Calculated properties

crystal & lab value & theory & formation enthalpy [eV per atom] \\
\hline
MoB-type tungsten monoboride & formation enthalpy -66.1 kJ/mol (tetragonal, 298 K) & r²SCAN & -0.37 \\